| Crystal | System | Method | Remark | Result |
|---|---|---|---|---|
| hcp Ru(11-20) under a thin melt-quenched SiOCH layer | layer of 58 atoms per nm², mean of 2 samples, 80 Å² surface cell | PBEsol + Boltzmann transport | the same calculation in r2SCAN missed its lab check; a learned potential made the layer; some of the deposited atoms didn't stay | 1 - p (0 for a specular surface) 0.797; surface-scattering contribution to the resistivity–thickness product per surface, thick-film limit, averaged over current directions 6.16 μΩ cm nm; (ρ_film − ρ0)·t/2 for a thick film with two identical surfaces, j ∥ [0001] 3.53 μΩ cm nm; (ρ_film − ρ0)·t/2 for a thick film with two identical surfaces, j ∥ [11̄00] 8.80 μΩ cm nm |
| body-centered cubic Mo(100) with one adsorbed F atom in each surface cell | surface cell area 159 Å² | LAK + Boltzmann transport | the same calculation in r2SCAN missed its lab check; the bare face reconstructs in this cell | 1 - p (0 for a specular surface) 0.668; surface-scattering contribution to the resistivity–thickness product per surface, thick-film limit 8.98 μΩ cm nm; non-specular (diffuse) scattering cross section per defect 5.6 Å²; increase in ρt over the clean surface, normalized to 1 defect per nm² 0.75 μΩ cm nm |
| fcc Ir(100) slab with one F adsorbate atom per surface supercell | surface cell area 118 Å² | PBEsol + Boltzmann transport | the same calculation in r2SCAN missed its lab check | 1 - p (0 for a specular surface) 0.382; surface-scattering contribution to the resistivity–thickness product per surface, thick-film limit 2.80 μΩ cm nm; non-specular (diffuse) scattering cross section per defect 14.1 Å²; increase in ρt over the clean surface, normalized to 1 defect per nm² 1.03 μΩ cm nm |
| NiAl (CsCl-type) (110) plane, no roughness or adsorbates | surface cell area 93 Å² | PBEsol + Boltzmann transport | the same calculation in r2SCAN missed its lab check on pure metals | 1 - p (0 for a specular surface) 0.192; surface-scattering contribution to the resistivity–thickness product per surface, thick-film limit, averaged over current directions 2.64 μΩ cm nm; (ρ_film − ρ0)·t/2 for a thick film with two identical surfaces, j ∥ [001] 2.71 μΩ cm nm; (ρ_film − ρ0)·t/2 for a thick film with two identical surfaces, j ∥ [11̄0] 2.56 μΩ cm nm; drift-momentum loss fraction 1 − p on electron scattering, as calculated before relaxation (specular = 0) 0.175; surface-scattering contribution to the resistivity–thickness product per surface, thick-film limit, for fully diffuse scattering (p = 0) 13.77 μΩ cm nm |
| Al-terminated θ-CuAl2(110) with 8.0 O atoms per nm², deposited at random and annealed | mean of 2 samples, cut with its top layer 1.35 Å above the next (Al) layer, termination variant 1, 163 Å² surface cell | r2SCAN + Boltzmann transport | this method missed its lab check on pure metals | 1 - p (0 for a specular surface) 0.759; surface-scattering contribution to the resistivity–thickness product per surface, thick-film limit, averaged over current directions 9.93 μΩ cm nm; (ρ_film − ρ0)·t/2 for a thick film with two identical surfaces, j ∥ [001] 9.82 μΩ cm nm; (ρ_film − ρ0)·t/2 for a thick film with two identical surfaces, j ∥ [11̄0] 10.04 μΩ cm nm |
| Si-terminated fluorite CoSi2(111) with one surface Co vacancy per cell | as-cut spacing of 0.77 Å from the top layer to the (Co) layer below, A = 147 Å² per surface cell | LAK + Boltzmann transport | the same calculation in r2SCAN missed its lab check on pure metals | 1 - p (0 for a specular surface) 0.646; surface-scattering contribution to the resistivity–thickness product per surface, thick-film limit 12.32 μΩ cm nm; non-specular (diffuse) scattering cross section per defect 51.2 Å²; increase in ρt over the clean surface, normalized to 1 defect per nm² 9.75 μΩ cm nm |
| (101̄0) surface of hexagonal close-packed ruthenium with one adsorbed chlorine atom per surface cell | cleaved so that the top layer lies 0.78 Å above the next layer, surface cell of 92 Å² | LAK + Boltzmann transport | the same calculation in r2SCAN missed its lab check | 1 - p (0 for a specular surface) 0.637; surface-scattering contribution to the resistivity–thickness product per surface, thick-film limit, averaged over current directions 4.31 μΩ cm nm; (ρ_film − ρ0)·t/2 for a thick film with two identical surfaces, j ∥ [12̄10] 5.31 μΩ cm nm; (ρ_film − ρ0)·t/2 for a thick film with two identical surfaces, j ∥ [0001] 3.30 μΩ cm nm; non-specular (diffuse) scattering cross section per defect 16.7 Å²; increase in ρt over the clean surface, normalized to 1 defect per nm² 1.13 μΩ cm nm |
| NiSi(010) (MnP prototype) with randomly placed, subsequently annealed O atoms at an areal density of 7.9 per nm² | sample-averaged (N = 2), 114 Å² surface area per cell | LAK + Boltzmann transport | the same calculation in r2SCAN missed its lab check on pure metals | 1 - p (0 for a specular surface) 0.801; surface-scattering contribution to the resistivity–thickness product per surface, thick-film limit, averaged over current directions 17.43 μΩ cm nm; (ρ_film − ρ0)·t/2 for a thick film with two identical surfaces, j ∥ [100] 14.25 μΩ cm nm; (ρ_film − ρ0)·t/2 for a thick film with two identical surfaces, j ∥ [001] 20.60 μΩ cm nm |